- Pd2SO (Fmmm): SCAN+rVV10 average volume per atom 15.2 Å³ per atom
- Mn-Cu-Ga compound MnCuGa (P6_3/mmc), +1.6% isotropic strain within the (11-20) plane: SevenNet-l3i5 (machine-learned potential) wavenumber of the lowest-lying optical phonon at the Brillouin zone centre (negative if imaginary) 45.99 cm⁻¹
- ordered Cd0.25Hg0.75S0.75Se0.25 (R3m): LDA average volume per atom 25.2 Å³ per atom
- Heusler FeCo2Si: MACE-MPA-0 (machine-learned potential) wavenumber of the lowest-lying optical phonon at the Brillouin zone centre (negative if imaginary) 210.0 cm⁻¹
- NaLi3B2F10 (C2/m), +1% biaxial strain in the (001) plane, other dimensions held: G0W0+BSE exciton binding energy (lowest direct state) 2.271 eV, E_opt (first bright exciton) 10.31 eV, n_BSE(589 nm) 1.314
- LiCaRuGa3 (R3m), -0.75% biaxial strain in the (0001) plane: HISS+SOC average DOS within approximately ±0.2 eV of the Fermi level 0.374 states/eV per atom, E_strain 0.899 meV/atom, ⟨σ∥⟩ (tension positive) -1.167 GPa
- Cd2SrBr5Cl (Cm): MS1 (remark: doubtful: it includes the strain energy of another functional's geometry) E_form -1.41 eV/atom
- barium indium aluminum germanide (BaInAlGe2) (P3m1): PBEsol average volume per atom 26.0 Å³ per atom
- In4AlSb5 (I-4m2): PET-OMAD-S (machine-learned potential) elastic modulus C44 28.29 GPa, VRH Poisson's ratio 0.291, Vickers hardness predicted by an empirical model 3.165 GPa, speed of sound (longitudinal, polycrystalline) 3.618 km/s, shear sound speed (polycrystalline) 1.963 km/s, θD from elastic constants 202.4 K
- bismuth oxysulfide (Fmmm): HSE06 calculated band gap 1.56 eV
- arsenopyrite-type FeAsTe, -3% strain along [010], no Poisson relaxation: HISS wavenumber of the lowest-lying optical phonon at the Brillouin zone centre (negative if imaginary) 112.7 cm⁻¹
- LaRuBiO6 (P312): optB88-vdW (remark: doubtful: it includes the strain energy of another functional's geometry) E_form -1.98 eV/atom
- Zn3Cd3S4Se2 (P3m1): PBEsol compression modulus 64 GPa
- titanium indium boride (Ti2InB6) (R-3m): HSE06 E_form -0.41 eV/atom
- titanium gold carbide (Ti2Au2C) (R-3m): PBEsol compression modulus 169 GPa
- Ru-Ir-Cu compound RuIr2Cu (P4/mmm): HSE06 average volume per atom 13.3 Å³ per atom